Crystal & Case & Method & Remark & Fermi contact term for ⁶⁹Ga [MHz] & Axial hyperfine coupling constant b of ⁶⁹Ga (with A∥ = a + 2b) [MHz] \\
\hline
wurtzite GaN & P–Li complex (P_{N}–Li_{Ga}), charge -1, spin 1/2, about C3v symmetry, nucleus: Ga with 4 N at 1.90 to 1.97 Å and 1 Li at 2.69 Å, 4.7 Å from the atom with the most spin, mean of 3 alike & r²SCAN on HSE06 geometries & the isotropic part lacks core polarization; in a test radical the isotropic part was over 25% off the all-electron value & -2.49 & 3.59 \\